DFT results

[r2SCAN+rVV10] Co(CO)3(NO) adsorbed on silanol-terminated α-quartz SiO2(0001), 9.7 geminal Si–OH nm⁻², adsorbed without dissociation, 0.70/nm² (remark: this method missed its lab check): ΔE_ads (negative means binding) = -0.51 eV